Calculated properties

crystal; symmetry; system; measured; functional; remark; net magnetization [Bohr magnetons per atom]
orthorhombic Mn₂Cd₅Ga; Pbam; fixed Mn₂Zn₅Ga cell; -; r2SCAN+rVV10; -; 0.72
trigonal TaNb₂MoCo₈; P3m1; under 5 GPa; -; DFT (r2SCAN); doubtful; 1.18
tetragonal Ti₂W₂AgCu₅; P4mm; -; -; DFT (r2SCAN); -; 0.06
tetragonal Fe₅GaIn₂; P4/mmm; under 15 GPa; -; DFT (PBEsol); -; 1.06
Mn3P; I-4; -0.8% uniaxial strain along [001]; -; DFT (PBEsol); -; 0.22
trigonal Pu₂O₂S; P-3m1; +2.4% [0001] uniaxial strain; -; optB88-vdW+U; -; 2.00
tetragonal FeCu₃; I4/mmm; fixed FeIr₃ cell; -; DFT (PBEsol); -; 0.76
orthorhombic FeAu₂In; Pmmm; -; -; PBEsol+SOC; -; 0.00
LaFeO3; R-3c; spins up-down-up-down; LaFeO3 (orthorhombic perovskite, Pnma): saturation moment per atom 0.0088 μB (single crystal, in a saturating field, weak ferromagnetic moment of canted antiferromagnet); DFT-LDA; -; 0.00
Ni8Zn; I4/mmm; +2% uniaxial strain along [110]; -; DFT-LDA; -; 0.38
tetragonal K₂NiCl₅; I4mm; -; -; mTASK; -; 0.12
U2BiN2; I4/mmm; +2.4% biaxial strain in the (001) plane; -; DFT (PBEsol); -; 0.60